Compound; Symmetry; System; Method; Work function [eV]
L12 Ag3Mg (110) surface; -; outermost layer a half-occupied layer of Ag, subsurface MgAg; DFT-r2SCAN; 4.08
V5Te8 (20-1) surface; No. 12; outermost layer V, subsurface Te; r2SCAN+rVV10; 3.88
InY3N (111) surface; No. 221; outermost layer Y3In, subsurface N; DFT-r2SCAN; 3.63
TiNiIrPt; Pmmm; (111) surface, ending in TiNiIrPt over TiNiIrPt; DFT-r2SCAN; 5.08